DFT results

r2SCAN+rVV10 run on vacancy-compensated Ca-doped Pca2₁ HfO₂, Ca on 3.12% of cation sites and vacancies on 1.56% of O sites, (001) growth plane, 0% biaxial strain, disorder represented by a single quasi-random Hf₃₁CaO₆₃ supercell finished: mean Bader charge on Ca atoms = 1.58 e, mean Bader charge on Hf atoms = 2.73 e, mean Bader charge on O atoms = -1.37 e
r2SCAN+rVV10 run on vacancy-compensated Ca-doped Pca2₁ ZrO₂, Ca on 3.12% of cation sites and vacancies on 1.56% of O sites, εxx = εyy = -2% referred to the polar phase's (111) plane, this phase's own lowest-energy orientation, one SQS realization, Zr₃₁CaO₆₃ finished: mean Bader charge on Ca atoms = 1.58 e, mean Bader charge on Zr atoms = 2.68 e, mean Bader charge on O atoms = -1.34 e
r2SCAN+rVV10 run on vacancy-compensated Ca-doped Pca2₁ Hf₀.₅Zr₀.₅O₂, Ca on 3.12% of cation sites and vacancies on 1.56% of O sites, (111) growth plane, -3% biaxial strain, disorder represented by a single quasi-random Zr₁₆Hf₁₅CaO₆₃ supercell finished: mean Bader charge on Ca atoms = 1.57 e, mean Bader charge on Hf atoms = 2.72 e, mean Bader charge on Zr atoms = 2.68 e, mean Bader charge on O atoms = -1.35 e
r2SCAN+rVV10 run on orthorhombic Pca2_1 HfO₂:Ca (3.12% of cation sites) with compensating vacancies on 1.56% and additional uncompensated vacancies on 1.56% of the O sites, fully relaxed Hf₃₁CaO₆₂ supercell, one special quasi-random structure finished: mean Bader charge on Ca atoms = 1.58 e, mean Bader charge on Hf atoms = 2.69 e, mean Bader charge on O atoms = -1.37 e